| Crystal | Space group | Case | Theory | Remark | Result |
|---|---|---|---|---|---|
| Si | Fd-3m, cubic | Cu interstitial at the (111) ISF, net charge +1 e | r2SCAN (VASP) | - | Bader charge on Cu at the most stable fault site -0.1 e; closest copper–silicon contact at the energetically preferred site inside the fault 2.352 Å; Bader charge on Cu in the bulk-like region far from the fault 0.2 e; shortest nearest-neighbour distance d(Cu–Si) at a site remote from the fault 2.413 Å |
| Σ25 (534)[11-2] symmetric tilt grain boundary in bcc W | - | - | LAK + Landauer transport | the same calculation in r2SCAN missed its lab check | Sharvin-corrected specific resistance 1.54 fΩ m²; average electron reflection coefficient 52.9 %; Landauer conductance per unit area 0.3441 ×10¹⁵ S/m² |
| neutral Be atom interacting with a neutral Ne atom in vacuum | - | lowest-energy state found, with respect to the isolated atoms | scalar-relativistic PBE0 | not checked against measurements | interaction energy at a separation of 1.2 Å 3.788 eV; interaction energy at a separation of 1.3 Å 2.680 eV; interaction energy at a separation of 1.4 Å 2.020 eV; interaction energy at a separation of 1.5 Å 1.597 eV; interaction energy at a separation of 1.6 Å 1.300 eV; interaction energy at a separation of 1.8 Å 0.880 eV |
| amorphous InGaZnO4 of low density (4.75 g/cm³) | - | In atom (bonded to 5 O; 2.58 Å from the defect) at interstitial H (charge +1; as a hydroxyl; nearest metals In at 2.6 Å, In at 2.6 Å, Zn at 2.8 Å, In at 2.8 Å and Zn at 3.0 Å) | HSE06 on r2SCAN geometries | such values missed their lab check, which had only other elements; a learned potential made the glass | quadrupole coupling constant C_Q of ¹¹⁵In -188 MHz |